Calculated properties

crystal & symmetry & method & result \\
\hline
Rb$_2$B$_9$C$_2$N$_7$ & Cmcm, orthorhombic & r2SCAN meta-GGA & mean atomic volume 14.4 Å3/atom \\
ZrO2: monoclinic ZrO2 with 2 C and 1 Y added, and 1 Zr removed, in charge state −1, structure 319a53 & - & PBEsol & E − E$_{initial}$ -3.80 eV \\
L21 Ni$_2$MnGe & - & GGA-PBE & magnetic moment 0.99 μB per atom \\
NbCoAs & Pnma, orthorhombic & r2SCAN meta-GGA & ρ$_{calc}$ 9.01 g/cc; energy above the convex hull of competing phases 32 meV atom⁻¹; cohesive energy of the solid 5.17 eV/atom; electronic DOS g(E$_F$) 0.40 per eV per atom \\
CsCu$_3$Au$_6$ & P-31m, trigonal & GGA-PBE & mean atomic volume 23.0 Å3/atom \\
zinc-blende BePo & F-43m & HSE06 hybrid DFT & computed bandgap 2.24 eV \\
BaLa2O2F4 & P4/nmm & r2SCAN+rVV10 & self-trapping energy for holes 0.80 eV; ε$_{STH}$ − ε$_{VBM}$ 2.24 eV; hole polaron hopping barrier 0.00 eV \\
HgIn (01-12) & R-3m, rhombohedral & GGA-PBE & surface energy γ 0.22 J/m² \\
Ba$_2$PtAg (0001) & P-3m1, trigonal & r2SCAN meta-GGA & surface energy γ 0.21 J/m² \\
thallous arsenate & P6$_3$, hexagonal & HSE06 hybrid DFT & computed min. direct gap 3.48 eV \\
TaSiSe & P4/nmm, tetragonal & r2SCAN meta-GGA & computed bandgap 0.00 eV \\
TlAc$_2$I$_2$ & R-3m, rhombohedral & rev-vdW-DF2 & heat of formation -0.98 eV/atom \\